Computed values

Formula, Space group, Method, Remark, Mixing energy relative to In2BAs3 and In2BP3 in the Imm2 structure [meV atom⁻¹]
In4B2AsP5, Cm, DFT (PBEsol), -, -14.11
In4B2As5P, P1, PBE+D4, doubtful: it includes the strain energy of another functional's geometry, -5.951